DFT results

gold indium plutonium oxide (AuIn2PuO8) (C2/m) by DFT (r2SCAN) → effective mass of holes in the b direction 1.4 m_e, effective hole mass along a direction tilted 3° from the normal to the b–c plane 10 m_e, hole mass 3° off the c-axis 38 m_e
Gd3(BO3)2F3 (C2/c) by DFT (r2SCAN) → hole effective mass along the c axis 3.7 m_e, effective mass of holes in the b direction 10 m_e
rubidium lithium iridium chloride (Rb2LiIrCl6) (P-3m1) by r2SCAN+rVV10 → mh* (ab plane) 3.7 m_e, hole effective mass along the c axis 2.4 m_e
potassium technetium sulfide (K2Tc3S6) (C2/c) by DFT (r2SCAN) → effective mass of holes in the b direction 0.92 m_e, hole effective mass along the c axis 1.8 m_e, effective mass of holes normal to the (100) plane 9.4 m_e
cesium nickel sulfide (Cs2Ni3S4) (Fmmm) by DFT (r2SCAN) → hole effective mass along the a axis 2.0 m_e, effective mass of holes in the b direction 2.1 m_e
CuPdO3 (P-1) by DFT (r2SCAN) → hole effective mass mh* at 11° from the b* axis 1.3 m_e, mh* (22° from a) 4.0 m_e, hole mass 19° off the c-axis 5.7 m_e
sodium bismuth protactinium oxide (Na2BiPaO6) (R3) by DFT (r2SCAN) → mh* (ab plane) 1.1 m_e, hole effective mass along the c axis 1.1 m_e
FeCmTeO6 (P-31c) by r2SCAN+U → mh* (ab plane) 3.9 m_e, hole effective mass along the c axis 2.1 m_e
C5H2N4 (Pca2_1) by r2SCAN+rVV10 → effective mass of holes in the b direction 2.4 m_e, hole effective mass along the c axis 2.4 m_e, hole effective mass along the a axis 28 m_e
La4Ge3S12 (R3c) by DFT (r2SCAN) → mh* (ab plane) 1.6 m_e, hole effective mass along the c axis 2.5 m_e
magnesium tantalum fluoride (MgTaF6) (P-1) by DFT (r2SCAN) → mh* at 15° from [10−1] 9.4 m_e, mh* at 18° from [1−10] 27 m_e
Rb3GeF7 (P4/mbm) by DFT (r2SCAN) → mh* (ab plane) 4.0 m_e, hole effective mass along the c axis 14 m_e
cesium potassium vanadium sulfide (CsKVS3) (C2/m) by r2SCAN+rVV10 → effective mass of holes in the b direction 1.6 m_e, hole effective mass along the c axis 36 m_e
cesium copper fluoride (Cs2CuF6) (I4/mmm) by DFT (r2SCAN) → mh* (ab plane) 15 m_e
KBa3NpS6 (R-3c) by r2SCAN+rVV10 → mh* (ab plane) 3.0 m_e, hole effective mass along the c axis 8.6 m_e
F2GeS (Pnna) by r2SCAN+rVV10 → effective mass of holes in the b direction 1.3 m_e, hole effective mass along the a axis 1.7 m_e, hole effective mass along the c axis 7.3 m_e
N2OTi2 (P1) by DFT (r2SCAN) → mh* at 3° from [011] 0.59 m_e, mh* at 5° from [101] 2.5 m_e, mh* at 4° from [110] 5.5 m_e
C6H12Cl2MnN4O2 (P21/c) by r2SCAN+rVV10 → hole effective mass along the a axis 18 m_e
rubidium potassium nickel fluoride (Rb2KNi2F7) (I4/mmm) by r2SCAN+U → mh* (ab plane) 27 m_e
C8H8Br2F2 (P2_1/c) by r2SCAN+rVV10 → mh* (7° from a) 4.5 m_e, effective mass of holes in the b direction 6.4 m_e, effective hole mass along a direction tilted 7° from the normal to the a–b plane 39 m_e
Bi5BrO7 (Cmce) by r2SCAN+rVV10 → effective mass of holes in the b direction 1.7 m_e, hole effective mass along the a axis 1.9 m_e, hole effective mass along the c axis 5.5 m_e
C17H11NO (Pc) by r2SCAN+rVV10 → hole effective mass along the a axis 1.4 m_e, effective mass of holes in the b direction 17 m_e, hole effective mass along the c axis 35 m_e
As3Cs5Ge (Pnma) by r2SCAN+rVV10 → effective mass of holes in the b direction 1.7 m_e, hole effective mass along the a axis 6.8 m_e, hole effective mass along the c axis 7.1 m_e
C10H16N2O9S3 (P-1) by r2SCAN+rVV10 → mh* along [110] 37 m_e
cesium sodium molybdenum sulfide (CsNaMoS4) (P2_1/m) by r2SCAN+rVV10 → effective mass of holes in the b direction 0.67 m_e, hole effective mass along the a axis 2.6 m_e, hole effective mass perpendicular to the ab plane 43 m_e
Pb5Ge3O11 (P3) by DFT (r2SCAN) → mh* (ab plane) 13 m_e
BaGe(AsO4)2 (C2/m) by DFT (r2SCAN) → effective mass of holes in the b direction 1.2 m_e, mh* at 13° from [10−1] 3.5 m_e, mh* at 11° from [101] 40 m_e
Cu2HO5V (P2_12_12_1) by DFT (r2SCAN) → hole effective mass along the a axis 9.9 m_e, effective mass of holes in the b direction 44 m_e
C6F6Na4O12Sn4 (P-1) by DFT (r2SCAN) → mh* at 8° from [110] 1.2 m_e, effective hole mass along a direction tilted 25° from the normal to the b–c plane 5.7 m_e
Pb2HgCrO6 (P-1) by r2SCAN+rVV10 → hole mass 15° off the c-axis 1.9 m_e, mh* (5° from a) 2.5 m_e, hole effective mass mh* at 15° from the b* axis 7.1 m_e
sodium yttrium manganese oxide (Na3Y2MnO6) (C2/m) by r2SCAN+U → mh* along [101] 2.4 m_e, effective mass of holes in the b direction 10 m_e, mh* along [10−1] 16 m_e
NaO7P2Rh (P2_1) by DFT (r2SCAN) → effective mass of holes normal to the (100) plane 3.7 m_e, effective mass of holes in the b direction 4.8 m_e, hole effective mass along the c axis 7.8 m_e